Simulation summary

Crystal & Space group & Theory & Remark & Result \\
\hline
monoclinic BiInS$_2$Se & P2$_1$/m, #11 & r²SCAN+rVV10 shifted to the HSE06 gap & - & theoretical onset energy in excess of the band gap E$_g$ 0.35 eV; direct-transition absorption onset at α = 10 × 10⁴ cm⁻¹ 2.48 eV; direct optical absorption coefficient α at λ = 589 nm 0.77 per μm; ideal solar cell efficiency for a 0.5 μm thick absorber with direct absorption only 17.8 % \\
monoclinic Ca$_5$Pt$_2$Sn$_5$ & C2/m, #12 & DFT-r2SCAN & - & heat of formation -0.77 eV per atom \\
monoclinic Pt$_2$SSe$_3$Y$_6$ & C2/m, #12 & DFT-r2SCAN & - & D(E$_F$) 0.50 per eV per atom \\
monoclinic BaO$_6$RhSr$_2$ & P2$_1$/c, #14 & DFT-r2SCAN & - & nearest-neighbour bond length d(Rh–O) 1.92 Å; nearest-neighbour bond length d(Sr–O) 2.47 Å; nearest-neighbour bond length d(Ba–O) 2.52 Å \\
rhombohedral LaPt$_2$Rh & R-3m, #166 & DFT-r2SCAN & - & heat of formation -0.89 eV per atom \\
orthorhombic AuCeFrS$_3$ & Cmcm, #63 & r²SCAN+rVV10 & - & a-axis hole mass m$_h$,a 0.79 m_0; hole mass parallel to the c-axis 2.8 m_0; hole effective mass along b 6.7 m_0 \\
rhombohedral Ba$_3$NpS$_6$ & R-3c, #167 & r²SCAN+rVV10 & - & separation of the two highest valence bands in the VBM spin channel 0.14 eV \\
tetragonal N$_2$PbTh$_2$ & I4/mmm, #139 & DFT-r2SCAN & - & n(Pb 6s) per atom summed over filled states 1.7; band center ε_6s − E$_F$ of occupied Pb states -7.98 eV; n(Pb 6p) per atom summed over filled states 2.8; band center ε_6p − E$_F$ of occupied Pb states -0.92 eV; n(Th 6d) per atom summed over filled states 1.9; band center ε_6d − E$_F$ of occupied Th states -3.12 eV \\
Ca3Ga3Si & C2/m & DFT-r2SCAN & - & volume-normalised absorption cross-section of a small spherical particle in water over 400–700 nm 16 μm²/μm³; volume-normalised absorption cross-section of a small spherical particle in water over 700–1350 nm 6.5 μm²/μm³ \\
orthorhombic P$_3$Sc$_4$Se & Cmmm, #65 & DFT-r2SCAN & - & Sc 3d partial density of states at the Fermi level per eV per Sc atom 0.36; P 3p partial density of states at the Fermi level per eV per P atom 0.056; Se 4p partial density of states at the Fermi level per eV per Se atom 0.049 \\
tetragonal InO$_{20}$Ru$_4$Sr$_{10}$ & I4/m, #87 & DFT-r2SCAN & - & theoretical energy gap E$_g$ in the insulating spin channel 1.66 eV \\
triclinic AuH$_6$NaSi & P1, #1 & r²SCAN+rVV10 & - & theoretical direct band gap 3.57 eV; theoretical E$_{gap}$ with SO coupling 3.29 eV \\
tetragonal Ag$_2$GeSnSr & I4mm, #107 & DFT-r2SCAN & - & unscreened Drude plasma energy 5.30 eV; minimum unscreened ħω_p over polarizations 4.80 eV; lowest volume plasmon energy E$_p$ 12.04 eV; opaque-surface solar absorptance α$_{sol}$ 46 %; visible light transmittance of a 10 nm film 38 %; width of the hyperbolic region 0.00 eV \\
orthorhombic OSnZr$_3$ & Cmcm, #63 & DFT-r2SCAN & metallic, and in good metals electrons carry most of the heat & K/G 2.71; longitudinal wave velocity 5.39 km s⁻¹; transverse acoustic velocity 2.68 km s⁻¹; average sound velocity 3.01 km s⁻¹; Debye characteristic temperature 340 K; κ$_{min}$ 0.86 W/m·K \\
Y4Ru2Pt & R-3m & DFT-r2SCAN & - & reflectance (λ = 450 nm) 44 %; reflectance (λ = 550 nm) 54 %; reflectance (λ = 633 nm) 61 %; reflectance (λ = 650 nm) 62 % \\
orthorhombic Cs$_2$PdSe$_2$ & Immm, #71 & r²SCAN+rVV10 & - & conduction-band effective mass along b 0.90 m_0; effective mass of electrons along the crystallographic a axis 0.96 m_0; m$_e$*[001] 6.0 m_0 \\